Calculations on ordered Sn0.25Si0.25Ge0.5C (I2_12_12_1) with N12-SX (remark: doubtful: it includes the strain energy of another functional's geometry) yield an energy of mixing ΔE_mix (reference states: SiGeC2 and SnGeC2, both in space group P-4m2) of 5.317 meV/atom.